Calculations on Ti2ZnNi3Al2 [P-4m2] with HSE06 yield a heat of formation of -0.5 eV atom⁻¹. Calculations on Be₃Cd₃S₂Se₄ [P3m1] with B3LYP yield an atomic volume of 23 Å3/atom. With MACE-MPA-0 (machine-learned potential), we obtain for B3As2Sb [Imm2] an atomic volume of 15 Å3/atom. With SevenNet-0 (machine-learned potential), we obtain for La₂Pt₂Zn [Immm] (remark: doubtful: it relaxed to a cell whose proportions differ from the given one's by over 8%) a heat of formation of -1.0 eV atom⁻¹. With GGA-PBEsol, we obtain for AuInSb [R3̄m] (remark: without LO-TO splitting) a highest Γ-point phonon frequency of 129 1/cm. With r²SCAN, we obtain for S₄TiV [P2/m] a N(E) within ~0.4 eV of EF of 0.381 states/eV per atom, a spin polarization near the Fermi level of 74.01 % and a largest single-site spin moment (m_max) of 1.174 Bohr magnetons. With HISS, we obtain for Co₂HfSi₂ [I4/mmm] (+2% biaxial strain in the (110) plane) a N(E) within ~0.2 eV of EF of 0.264 states/eV per atom, a strain energy of 15.27 meV per atom and a mean in-plane normal stress in the tension-positive convention of 9.262 GPa. With r²SCAN, we obtain for TaTiW₂ [Fm3̄m] a N(E) within ~0.2 eV of EF of 1.134 states/eV per atom, a mean Fermi velocity ⟨vF⟩ of 5.540 10⁵ m/s, a Hill-averaged shear modulus GH of 61.61 GPa, a polycrystalline Young's modulus (Hill) of 169.5 GPa, a second-order elastic constant C11 of 308.1 GPa and a second-order elastic constant C12 of 186.1 GPa. With r2SCAN+D3(BJ), we obtain for GeO₄Zn₂ [Cmc2₁] (remark: doubtful: it includes the strain energy of another functional's geometry) a heat of formation of -1.7 eV atom⁻¹. With GGA-PBEsol, we obtain for Mo₃Pb [Pm3̄n] (on the lattice of Mo3Sn) (remark: without LO-TO splitting) a highest Γ-point phonon frequency of 231 1/cm. With LDA, we obtain for GaIn₂Se₂Te [P3m1] (-0.8% uniaxial strain along [11-20]) (remark: doubtful: the gap is so narrow that the bands may be crossed or inverted) a calculated energy gap of 0.1 eV. Calculations on CsF₄O₂OsRb [Cm] with SevenNet-l3i5 (machine-learned potential) yield a polycrystalline shear wave velocity of 1.174 km/s and a ΘD (elastic) of 146.9 K.